Relaxed structures from a DFT study of Hf on Mg's site in MgO (Fm-3m)

They can include metastable forms, forms that only their symmetry keeps from distorting, and reference structures, such as a clean host or a free molecule. Many lattices were held, and may come from another functional. Learned potentials proposed many of the starting structures, and made any amorphous part.

A supercell with the defect (1 Hf, 79 Mg and 80 O atoms, net moment 2 μB), relaxed in HSE06:
160
Lattice="4.2038 8.4076 -8.4076 8.4076 8.4076 4.2038 8.4076 -8.4076 4.2038" pbc="T T T"
Mg 4.204 6.28 -6.274
O 6.311 6.294 -6.299
Mg 8.416 6.302 -6.3
Mg 6.36 8.408 -6.252
O 8.439 8.408 -6.277
Mg 8.416 10.513 -6.3
O 8.393 2.11 -4.207
Mg 10.479 2.122 -4.205
O 2.102 4.204 -4.204
Mg 4.202 4.196 -4.196
O 6.303 4.202 -4.201
Mg 8.402 4.207 -4.205
O 10.502 4.212 -4.204
O 4.203 6.296 -4.191
Mg 6.309 6.301 -4.195
O 8.41 6.303 -4.199
Mg 10.509 6.307 -4.202
O 6.329 8.408 -4.175
Mg 8.423 8.408 -4.188
O 10.518 8.408 -4.196
O 8.41 10.512 -4.199
Mg 10.509 10.508 -4.202
O 10.502 12.603 -4.204
Mg 6.306 0 -2.102
O 8.407 0 -2.108
Mg 10.521 0 -2.118
O 2.102 2.099 -2.101
Mg 4.207 2.097 -2.099
O 6.306 2.098 -2.102
Mg 8.404 2.098 -2.105
O 10.51 2.099 -2.103
Mg 12.611 2.127 -2.07
O 14.718 2.113 -2.095
O 4.203 4.199 -2.1
Mg 6.306 4.2 -2.102
O 8.409 4.199 -2.104
Mg 10.508 4.207 -2.1
O 12.61 4.213 -2.093
Mg 14.715 4.208 -2.099
O 6.306 6.301 -2.102
Mg 8.409 6.3 -2.104
O 10.511 6.306 -2.1
Mg 12.611 6.309 -2.098
O 14.708 6.305 -2.103
Mg 6.306 8.408 -2.102
O 8.413 8.408 -2.1
Mg 10.514 8.408 -2.099
O 12.611 8.408 -2.1
Mg 14.703 8.408 -2.11
Mg 8.408 10.515 -2.104
O 10.511 10.509 -2.1
Mg 12.611 10.507 -2.098
O 14.708 10.51 -2.103
Mg 10.508 12.608 -2.1
O 12.61 12.602 -2.093
Mg 14.715 12.607 -2.099
O 12.701 0 -1.994
O 18.799 8.408 -0.091
Mg 6.311 -2.104 0
O 8.409 -2.099 -0.004
Mg 10.509 -2.1 0.001
Hf 0 0 0
Mg 4.24 0 0.015
O 6.314 0 0.001
Mg 8.411 0 -0.006
O 10.512 0 -0.004
Mg 12.622 0 0.031
Mg 2.132 2.122 0.001
O 4.218 2.11 0.003
Mg 6.311 2.104 0
O 8.409 2.099 -0.003
Mg 10.509 2.1 0.002
O 12.611 2.112 0.012
Mg 14.716 2.106 0.008
Mg 4.209 4.206 0.001
O 6.308 4.202 -0.002
Mg 8.41 4.197 -0.007
O 10.509 4.204 0
Mg 12.609 4.211 0.007
O 14.711 4.205 0.002
Mg 16.81 4.201 -0.001
Mg 6.303 6.301 -0.008
O 8.408 6.296 -0.012
Mg 10.51 6.307 -0.002
O 12.61 6.309 0.003
Mg 14.708 6.304 0
O 16.801 6.297 -0.003
Mg 18.887 6.285 -0.001
Mg 8.396 8.408 -0.031
O 10.507 8.408 0.005
Mg 12.608 8.408 0.006
O 14.705 8.408 -0.001
Mg 16.78 8.408 -0.015
Mg 10.51 10.508 -0.001
O 12.61 10.506 0.004
Mg 14.708 10.512 0
O 2.221 0 0.092
O 8.317 8.408 1.994
O 4.204 -4.204 2.102
Mg 6.304 -4.2 2.099
O 8.408 -4.195 2.093
Mg 10.51 -4.2 2.1
O 6.311 -2.102 2.103
Mg 8.408 -2.099 2.098
O 10.508 -2.101 2.101
Mg 12.61 -2.108 2.104
Mg 6.315 0 2.11
O 8.408 0 2.1
Mg 10.505 0 2.099
O 12.606 0 2.1
O 6.311 2.102 2.103
Mg 8.408 2.099 2.098
O 10.508 2.101 2.1
Mg 12.61 2.108 2.104
O 14.713 2.107 2.102
O 4.204 4.204 2.102
Mg 6.304 4.2 2.099
O 8.409 4.195 2.093
Mg 10.511 4.2 2.1
O 12.61 4.209 2.104
Mg 14.713 4.208 2.102
O 16.816 4.209 2.1
O 6.3 6.294 2.095
Mg 8.408 6.281 2.07
O 10.509 6.309 2.102
Mg 12.615 6.31 2.105
O 14.713 6.31 2.102
Mg 16.812 6.31 2.099
O 18.918 6.309 2.101
Mg 10.498 8.408 2.118
O 12.611 8.408 2.108
O 8.407 -6.218 4.204
Mg 8.407 -4.178 4.204
O 10.516 -4.196 4.204
O 8.407 -2.098 4.204
Mg 10.509 -2.1 4.202
O 12.608 -2.105 4.199
Mg 8.408 0 4.204
O 10.501 0 4.196
Mg 12.596 0 4.188
O 14.69 0 4.175
O 8.408 2.098 4.204
Mg 10.509 2.1 4.202
O 12.608 2.105 4.199
Mg 14.71 2.106 4.195
O 16.816 2.112 4.191
Mg 8.408 4.178 4.204
O 10.516 4.196 4.204
Mg 12.616 4.201 4.205
O 14.716 4.206 4.201
Mg 16.817 4.211 4.196
O 8.407 6.218 4.204
Mg 10.54 6.285 4.205
O 12.626 6.297 4.207
Mg 12.603 -2.106 6.3
O 12.58 0 6.277
Mg 14.659 0 6.252
Mg 12.603 2.106 6.3
O 14.708 2.113 6.299
Mg 16.815 2.127 6.274
